{"compound": "Ba4 In2 Se5 Te2", "space_group": "Imm2, No. 44", "system": "temperature: 600, bands: hse06, carriers: electrons, doping: 19", "method": "perturbation theory (r2SCAN)", "high-frequency dielectric constant used as input to AMSET": 4.7}